Simulation summary

VW2B4 (Immm) was studied in DFT (r2SCAN), where its ΔEf equals -0.5 eV/atom. Ca2CdN2 (I4/mmm) was studied in r²SCAN+rVV10, where its ΔEf equals -0.7 eV/atom. Within DFT (r2SCAN), TmCo2Ga3 (Cmcm) is found to have a ΔEf of -0.4 eV/atom. Hg2Cd2ZnTe5 (I-4m2) was studied in r²SCAN+rVV10, where its ΔEf equals -0.4 eV/atom. La5P4Te (Immm) was studied in r²SCAN+rVV10, where its ΔEf equals -1.8 eV/atom. CoHf6N4 (Cmcm) was studied in DFT (r2SCAN), where its ΔEf equals -1.5 eV/atom. Zr4CoGa (P4/mcc) was studied in DFT (r2SCAN), where its ΔEf equals -0.3 eV/atom. Within r²SCANh, CuAlSeS (I212121) is found to have a ΔEf of -0.9 eV/atom.